crystal  space group  system  functional  remark  result
ZnBH5  C2/c  -  GLLB-SC  -  mean electron effective mass 0.56 m_e
BaGe3O4  P-62c  +0.8% biaxial strain in the (10-10) plane  B3LYP  -  calculated smallest direct gap 3.691 eV
Pd5Al  Cmmm  -  PBEsol  without LO-TO splitting  highest zone-center phonon frequency 246 cm-1
Pb3ZnSnS5  R3m  on the lattice of Pb3CdSnS5  HSE06  -  calculated smallest direct gap 1.086 eV